Computed values

| compound | case | method | remark | result |
|---|---|---|---|---|
| bilayer of BiTeBr (Te-Bi-Br from the bottom) on BiTeBr (Br-Bi-Te from the bottom) midway between AcB CbA and AcB AcB stacking | sites lettered from the bottom, anions in capitals | r2SCAN+rVV10 | not checked against measurements | energy above the AcB CbA stacking 15.03 meV per unit cell; van der Waals gap (distance between facing atomic planes) 3.452 Å |
| bilayer of SnSSe (S-Sn-Se from the bottom) on SnSSe (Se-Sn-S from the bottom) in AcB AcB stacking | sites lettered from the bottom, anions in capitals | HSE06-D3(BJ) on r2SCAN+rVV10 geometries | not checked against measurements; sensitive to the layer spacing, which this method didn't relax | energy above the AcB CbA stacking -22.43 meV per unit cell |
| bilayer of ZrSSe (S-Zr-Se from the bottom) on ZrSSe (Se-Zr-S from the bottom) in AcB AcB stacking | sites lettered from the bottom, anions in capitals | rev-vdW-DF2 | not checked against measurements; sensitive to the choice of valence shells | energy above the AcB CbA stacking -28.24 meV per unit cell; van der Waals gap (distance between facing atomic planes) 2.923 Å |